According to r2SCAN+rVV10, an isolated HfO$_2$(101) slab of 6 cation layers cleaved from the bulk polar orthorhombic Pmn21 phase (indexed on a 3.4 × 5.1 × 3.8 Å cell, with 2 H2O taken up on each face per 26 Å² cell, faces named by its polarization as cut) (remark: not checked against measurements; the film left that phase as it relaxed, and what it became depends on the search) has an excess stress per face along the cell's 5.09 Å edge (positive if tensile) of -0.53 N/m, an excess stress per face perpendicular to the cell's 5.09 Å edge (positive if tensile) of -5.55 N/m and a magnitude of the shear excess stress per face along the cell's 5.09 Å edge of 0.00 N/m.